Computed values

the aqueous equilibrium [Cu(H2O)4]⁺ + C5H10NO2S⁻ ⇌ [Cu(C5H10NO2S)(H2O)2] + 2 H2O, ligand, in any protonation state: L-methioninate by ωB97M-V/SMD//B3LYP-D4 with 12 explicit outer waters (remark: this method missed its lab check; the method's mean absolute error on like measurements is 2.5 log units) => base-10 logarithm of the binding constant K at 25 °C 8.8, standard free energy of reaction (ΔG°_r, 25 °C) -50.4 kJ/mol
[Sr(H₂O)₉]²⁺ + C₃H₂O₄²⁻ = [Sr(C₃H₂O₄)(H₂O)₇] + 2 H₂O (aqueous), ligand, in any protonation state: malonate by r2SCAN-D4/SMD//B3LYP-D4 with 12 explicit outer waters (remark: the same calculation in ωB97M-V/SMD missed its lab check; the method's mean absolute error on like measurements is 2.9 log units) => base-10 logarithm of the binding constant K at 25 °C 3.4
aqueous complexation reaction [Fe(NH₂OH)(H₂O)₅]2+ + NH₂OH = [Fe(NH₂OH)₂(H₂O)₄]2+ + H₂O, ligand, in any protonation state: hydroxylamine by LC-ωPBE-D3(BJ)/SMD//B3LYP-D4 with no outer waters (remark: the same calculation in ωB97M-V/SMD missed its lab check; the method's mean absolute error on like measurements is 10.4 log units) => base-10 logarithm of the binding constant K at 25 °C 3.6
formation of [FeBr(H₂O)₅]⁺ from [Fe(H₂O)₆]²⁺ and Br⁻ in water with loss of H₂O by PBE0-D3(BJ)/SMD//B3LYP-D4 with no outer waters (remark: the same calculation in ωB97M-V/SMD missed its lab check; the method's mean absolute error on like measurements is 10.0 log units) => base-10 logarithm of the binding constant K at 25 °C 6.7
formation of dissolved [Ba(C₂O₄)(H₂O)₈] from [Ba(H₂O)₉]²⁺ and C₂O₄²⁻ in water with release of H₂O, ligand, in any protonation state: oxalate by ωB97M-V/SMD//B3LYP-D4 with 12 explicit outer waters (remark: this method missed its lab check; the method's mean absolute error on like measurements is 2.5 log units) => base-10 logarithm of the binding constant K at 25 °C 2.1, standard free energy of reaction (ΔG°_r, 25 °C) -12.0 kJ/mol
aqueous complexation reaction [Ga(NH₂OH)₂(H₂O)₄]3+ + NH₂OH = [Ga(NH₂OH)₃(H₂O)₃]3+ + H₂O, ligand, in any protonation state: hydroxylamine by ωB97M-V/SMD//B3LYP-D4 with no outer waters (remark: this method missed its lab check; the method's mean absolute error on like measurements is 9.3 log units) => base-10 logarithm of the binding constant K at 25 °C 4.5, standard free energy of reaction (ΔG°_r, 25 °C) -25.9 kJ/mol
equilibrium between [Cr(H₂O)₆]³⁺ + C₂H₄O₇P₂⁴⁻ and [Cr(C₂H₄O₇P₂)(H₂O)₄]⁻ + 2 H₂O in water, ligand, in any protonation state: 1-hydroxyethane-1,1-diphosphonate by PBE0-D3(BJ)/SMD//B3LYP-D4 with 12 explicit outer waters (remark: the same calculation in ωB97M-V/SMD missed its lab check; the method's mean absolute error on like measurements is 3.3 log units) => base-10 logarithm of the binding constant K at 25 °C 25.1
the aqueous equilibrium [Ge(H2O)4]²⁺ + C2H4NO2⁻ ⇌ [Ge(C2H5NO2)(OH)(H2O)]⁺ + 2 H2O, ligand, in any protonation state: glycinate by ωB97M-V/SMD//B3LYP-D4 with 12 explicit outer waters (remark: this method missed its lab check; the method's mean absolute error on like measurements is 2.5 log units) => base-10 logarithm of the binding constant K at 25 °C 13.1, standard free energy of reaction (ΔG°_r, 25 °C) -74.9 kJ/mol
aqueous equilibrium [Ni(C2H4NO2)2(H2O)2] + C2H4NO2⁻ ⇌ [Ni(C2H4NO2)3]⁻ + 2 H2O, ligand, in any protonation state: glycinate by r2SCAN-D4/SMD//B3LYP-D4 with no outer waters (remark: the same calculation in ωB97M-V/SMD missed its lab check; the method's mean absolute error on like measurements is 10.1 log units) => base-10 logarithm of the binding constant K at 25 °C 9.6
complexation reaction [RhCl₃(H₂O)₃] + Cl⁻ ⇌ [RhCl₄(H₂O)₂]⁻ + H₂O in aqueous solution by ωB97M-V/SMD//B3LYP-D4 with no outer waters (remark: this method missed its lab check; the method's mean absolute error on like measurements is 9.3 log units) => base-10 logarithm of the binding constant K at 25 °C 7.7, standard free energy of reaction (ΔG°_r, 25 °C) -43.7 kJ/mol
the aqueous equilibrium [Ir(H2O)6]³⁺ + C3H4N2 ⇌ [Ir(C3H4N2)(H2O)5]³⁺ + H2O, ligand, in any protonation state: pyrazole by ωB97M-V/SMD//B3LYP-D4 with 12 explicit outer waters plus a DLPNO-CCSD(T) correction found without them (remark: the same calculation in ωB97M-V/SMD missed its lab check; the method's mean absolute error on like measurements is 2.3 log units) => base-10 logarithm of the binding constant K at 25 °C 11.1
aqueous complexation reaction [Sn(H₂O)₅]2+ + NH₂OH = [Sn(NH₂OH)(H₂O)₄]2+ + H₂O, ligand, in any protonation state: hydroxylamine by ωB97M-V/SMD//B3LYP-D4 with 12 explicit outer waters plus a DLPNO-CCSD(T) correction found without them (remark: the same calculation in ωB97M-V/SMD missed its lab check; the method's mean absolute error on like measurements is 2.3 log units) => base-10 logarithm of the binding constant K at 25 °C 1.0
aqueous complexation reaction [Ga(H₂O)₆]3+ + C₆H₁₅NO₃ = [Ga(C₆H₁₅NO₃)(H₂O)₅]3+ + H₂O, ligand, in any protonation state: triethanolamine by ωB97M-V/C-PCM//B3LYP-D4 with no outer waters (remark: the same calculation in ωB97M-V/SMD missed its lab check) => base-10 logarithm of the binding constant K at 25 °C 15.8
reaction of aqueous Ni(H₂PO₄)₂(H₂O)₄ with H₂PO₄⁻ to form Ni(H₂PO₄)₃(H₂O)₃⁻ and H₂O, ligand, in any protonation state: phosphate by PBE0-D3(BJ)/SMD//B3LYP-D4 with 12 explicit outer waters (remark: the same calculation in ωB97M-V/SMD missed its lab check; the method's mean absolute error on like measurements is 3.3 log units) => base-10 logarithm of the binding constant K at 25 °C 2.0
[Ge(H₂O)₄]²⁺ + C₂O₄²⁻ = [Ge(C₂O₄)(H₂O)] + 3 H₂O (aqueous), ligand, in any protonation state: oxalate by ωB97M-V/C-PCM//B3LYP-D4 with no outer waters (remark: the same calculation in ωB97M-V/SMD missed its lab check) => base-10 logarithm of the binding constant K at 25 °C 38.9
aqueous complexation reaction [Pb(C₃H₄N₂)(H₂O)₅]2+ + C₃H₄N₂ = [Pb(C₃H₄N₂)₂(H₂O)₄]2+ + H₂O, ligand, in any protonation state: pyrazole by r2SCAN-D4/SMD//B3LYP-D4 with 12 explicit outer waters (remark: the same calculation in ωB97M-V/SMD missed its lab check; the method's mean absolute error on like measurements is 2.9 log units) => base-10 logarithm of the binding constant K at 25 °C -0.1
aqueous complex formation ([Ba(H₂O)₉]^2+ + C₂H₃O₂^- = [Ba(C₂H₃O₂)(H₂O)₈]^+ + H₂O), ligand, in any protonation state: acetate by ωB97M-V/SMD//B3LYP-D4 with 12 explicit outer waters (remark: this method missed its lab check; the method's mean absolute error on like measurements is 2.5 log units) => base-10 logarithm of the binding constant K at 25 °C 2.6, standard free energy of reaction (ΔG°_r, 25 °C) -15.0 kJ/mol
ligand substitution [Rh(H₂O)₆]³⁺ + C₅H₇O₂⁻ → [Rh(C₅H₇O₂)(H₂O)₄]²⁺ + 2 H₂O in water, ligand, in any protonation state: acetylacetonate by ωB97M-V/SMD//B3LYP-D4 with 12 explicit outer waters (remark: this method missed its lab check; the method's mean absolute error on like measurements is 2.5 log units) => base-10 logarithm of the binding constant K at 25 °C 17.2, standard free energy of reaction (ΔG°_r, 25 °C) -98.5 kJ/mol
aqueous complexation reaction [Rh(H₂O)₆]3+ + C₃H₄N₂ = [Rh(C₃H₄N₂)(H₂O)₅]3+ + H₂O, ligand, in any protonation state: pyrazole by ωB97M-V/SMD//B3LYP-D4 with no outer waters (remark: this method missed its lab check; the method's mean absolute error on like measurements is 9.3 log units) => base-10 logarithm of the binding constant K at 25 °C 9.3, standard free energy of reaction (ΔG°_r, 25 °C) -53.2 kJ/mol
aqueous complexation reaction [Fe(C₃H₄N₂)(H₂O)₅]2+ + C₃H₄N₂ = [Fe(C₃H₄N₂)₂(H₂O)₄]2+ + H₂O, ligand, in any protonation state: imidazole by PBE0-D3(BJ)/SMD//B3LYP-D4 with 12 explicit outer waters (remark: the same calculation in ωB97M-V/SMD missed its lab check; the method's mean absolute error on like measurements is 3.3 log units) => base-10 logarithm of the binding constant K at 25 °C 2.2
ligand exchange reaction [Ir(H₂O)₆]³⁺ + C₃H₃N₂⁻ → [Ir(C₃H₄N₂)(OH)(H₂O)₄]²⁺ + H₂O in water, ligand, in any protonation state: imidazole by LC-ωPBE-D3(BJ)/SMD//B3LYP-D4 with no outer waters (remark: the same calculation in ωB97M-V/SMD missed its lab check; the method's mean absolute error on like measurements is 10.4 log units) => base-10 logarithm of the binding constant K at 25 °C 36.6
ligand substitution [Ce(C₂H₄O₂)(OH)(H₂O)₇]³⁺ + C₂H₃O₂⁻ → [Ce(C₂H₃O₂)₂(H₂O)₆]²⁺ + 2 H₂O in water, ligand, in any protonation state: acetate by PBE0-D3(BJ)/SMD//B3LYP-D4 with 12 explicit outer waters (remark: the same calculation in ωB97M-V/SMD missed its lab check; the method's mean absolute error on like measurements is 3.3 log units) => base-10 logarithm of the binding constant K at 25 °C 3.6
the aqueous equilibrium [V(H2O)6]³⁺ + C3H2O4²⁻ ⇌ [V(C3H2O4)(H2O)4]⁺ + 2 H2O, ligand, in any protonation state: malonate by r2SCAN-D4/SMD//B3LYP-D4 with 12 explicit outer waters (remark: the same calculation in ωB97M-V/SMD missed its lab check; the method's mean absolute error on like measurements is 2.9 log units) => base-10 logarithm of the binding constant K at 25 °C 10.1
aqueous complexation reaction [Rh(H₂O)₆]3+ + C₂H₃N₃ = [Rh(C₂H₃N₃)(H₂O)₅]3+ + H₂O, ligand, in any protonation state: 1,2,4-triazole by r2SCAN-D4/SMD//B3LYP-D4 with no outer waters (remark: the same calculation in ωB97M-V/SMD missed its lab check; the method's mean absolute error on like measurements is 10.1 log units) => base-10 logarithm of the binding constant K at 25 °C 11.2